crystal, symmetry, method, remark, E_f [eV/atom]
orthorhombic MgY2NiAg, "Cmmm, orthorhombic", BLYP, -, -0.4
orthorhombic TiTaAl6, "Cmmm, orthorhombic", PBE, doubtful: it includes the strain energy of another functional's geometry, -0.4